Simulation summary

Compound & Space group & System & Theory & Remark & Energy of substitution [eV] \\
\hline
zinc bismuth tin oxide (ZnBi2SnO6) & R3 & As_Bi defect (site 2 of 2), 1 of 8 replaced & DFT-PBEsol & - & 0.6 \\
strontium aluminum tin hydride (SrAlSnH) & P3m1 & Si_Sn defect, 1 of 9 replaced & DFT-r2SCAN & - & 0.2 \\
ordered Sn0.5Ge0.5 & Imm2 & P_Ge defect (site 3 of 5), 1 of 15 replaced & DFT (LDA) & - & 0.3 \\
SiSeS & Pban & As_Se defect, 1 of 16 replaced & MACE-MPA-0+D3(BJ) (machine-learned potential) & doubtful: it relaxed to a cell whose proportions differ from the given one's by over 8% & 1.4 \\
Ti-W compound TiW & Cmmm & Hf_Ti defect, 1 of 16 replaced & MACE-MPA-0 (machine-learned potential) & - & 0.5 \\
SiGe & R3m & Ga substituting for Si (next to 1 Ge and 3 Si), under +0.5% of biaxial strain in the (0001) plane ({111} on the underlying cubic axes), 1 in 16 & DFT-r2SCAN & doubtful & 0.3 \\
sodium titanium oxide (NaTiO2) & R3m & Co_Ti defect, 1 of 7 replaced & r2SCAN+rVV10 & - & 2.3 \\
Mn-Pd compound MnPd2 & Pnma & Co_Mn defect, 1 of 8 replaced & WC & doubtful: it includes the strain energy of another functional's geometry & 1.3 \\
ordered W0.5Mo0.5TeS0.5Se0.5 & P1 & Sn_Mo defect (site 2 of 2), 1 of 4 replaced & optB88-vdW & doubtful: it includes the strain energy of another functional's geometry & 3.6 \\
tantalum molybdenum sulfide (TaMoS4) & P-6m2 & vanadium substituting for Mo, (0001)-oriented, in-plane biaxial strain of +1%, 1 of 4 sites doped & DFT-PBE & doubtful: it includes the strain energy of another functional's geometry & 0.1 \\
manganese sulfide (MnS) & R-3m & Fe_Mn defect, 1 of 14 replaced & optB88-vdW & doubtful: it includes the strain energy of another functional's geometry & 1.0 \\
gamma-Ge3N4 & - & Sc_Ge defect (6-fold site), 1 of 12 replaced & DFT-PBEsol & - & -1.2 \\
A15 Nb3Ga & Pm-3n & Cd_Ga defect, 1 of 8 replaced & SevenNet-0 (machine-learned potential) & - & 1.6 \\
LiAc4HgGe2 & R-3m & Mg substituting for Hg, 1 in 4 & DFT-r2SCAN & - & 1.2 \\
BN & P-6m2 & S_N defect (site 1 of 2), 1 of 18 replaced & DFT-r2SCAN & doubtful: it includes the strain energy of another functional's geometry & 7.2 \\
zirconium titanium nitride (ZrTi2N3) & I4/mmm & W_Ti defect, 1 of 10 replaced & DFT (LDA) & doubtful: it includes the strain energy of another functional's geometry & 3.4 \\